Simulation summary

La-Rh-Zn compound La2Rh2Zn15 (No. 12) by r2SCAN meta-GGA → density 7.82 g/cm³, energy above competing phases 14 meV/atom, cohesive energy 2.51 eV/atom, states at Fermi level 0.40 per eV per atom
sodium lanthanum oxide (Na3LaO3) (No. 221) by r²SCAN+rVV10 → density 3.72 g/cm³, energy above competing phases 32 meV/atom, cohesive energy 4.54 eV/atom
Zr-Pd-Hg compound Zr3Pd12Hg (No. 123) by r2SCAN meta-GGA → density 11.32 g/cm³, energy above competing phases -4 meV/atom, cohesive energy 4.88 eV/atom, states at Fermi level 0.20 per eV per atom
Nb-Ir-Zn compound NbIrZn (No. 62) by r2SCAN meta-GGA → density 12.49 g/cm³, energy above competing phases 87 meV/atom, cohesive energy 5.40 eV/atom, states at Fermi level 0.51 per eV per atom
calcium indium oxide (Ca3In2O6) (No. 26) by r2SCAN meta-GGA → density 5.08 g/cm³, energy above competing phases 30 meV/atom, cohesive energy 5.14 eV/atom
Zr-Ga compound Zr5Ga6 (No. 65) by r2SCAN meta-GGA → density 6.99 g/cm³, energy above competing phases 22 meV/atom, cohesive energy 4.82 eV/atom, states at Fermi level 0.51 per eV per atom
cesium mercury fluoride (Cs2HgF) (No. 12) by r²SCAN+rVV10 → density 5.23 g/cm³, energy above competing phases 51 meV/atom, cohesive energy 2.32 eV/atom, states at Fermi level 0.48 per eV per atom
Sr16MoSi7O32 (No. 1) by DFT (PBEsol) → density 4.65 g/cm³, energy above competing phases 29 meV/atom
wilkmanite (Ni3Se4) by r²SCAN+rVV10 → density 6.99 g/cm³, energy above competing phases 33 meV/atom, cohesive energy 3.99 eV/atom, states at Fermi level 0.42 per eV per atom [experiment: density 6.96 g/cm³ (wilkmanite, X-ray density)]
1T-TiTe2 by rev-vdW-DF2 → density 6.32 g/cm³, energy above competing phases -29 meV/atom, states at Fermi level 0.51 per eV per atom [experiment: density 6.28 g/cm³]
Sc8As3Se5 (No. 139) by r2SCAN meta-GGA → density 4.98 g/cm³, energy above competing phases 12 meV/atom, cohesive energy 5.11 eV/atom, states at Fermi level 0.47 per eV per atom
Ta4Cr3 (P6/mmm) by r2SCAN meta-GGA → density 13.51 g/cm³, energy above competing phases 71 meV/atom, cohesive energy 5.98 eV/atom, states at Fermi level 0.71 per eV per atom